Computed values

| Formula | Space group | System | Functional | Remark | Hole effective mass (harmonic mean over directions) [m_0] |
|---|---|---|---|---|---|
| Sb2Se3 | Pnma | - | PBE+D3 | - | 0.401 |
| LaAlTa2O8 | Cm, no. 8 | - | PBE | doubtful | 3.189 |
| Sc6Al3InN10 | Amm2, no. 38 | - | PBE | doubtful | 0.339 |
| In2Ga3AlAs6 | Cm, no. 8 | - | PBEsol | doubtful: the gap is so narrow that the bands may be inverted | 0.054 |
| HfZrS4 | P2/m | - | vdW-DF-cx | - | 0.624 |
| Mg2AsI | R3m | - | PBE+D3(BJ) | doubtful | 0.296 |
| KF | Fm-3m | - | rSCAN | doubtful | 2.980 |
| WMoS3Se | Cm, no. 8 | two-dimensional (2D) nanosheet, 2 layers | r²SCAN+D3(BJ) | - | 1.142 |
| Ga4AlP5 | R3m, no. 160 | - | revPBE | - | 0.248 |
| InGa2AlO6 | R3, no. 146 | - | PBEsol+D3(BJ) | doubtful | 1.601 |
| TiSn2SiO8 | C2/m | - | optB88-vdW | - | 1.756 |
| HfZrN2I2 | R3m, no. 160 | - | LDA | - | 0.603 |